{"compound": "CaAg2Zn2(100) surface", "space_group": "I4/mmm", "system": "8.2 Å thick", "method": "PBEsol", "remark": "doubtful", "near-Fermi-level density of states (DOS, window half-width ≈ 0.2 eV) [states/eV per atom]": 0.461}
{"compound": "Ti2GaGe3", "system": "(010) film, about 11 Å thick (on the ordered crystal's own axes), with Hf for the outermost Ti", "method": "PBEsol", "near-Fermi-level density of states (DOS, window half-width ≈ 0.2 eV) [states/eV per atom]": 0.592}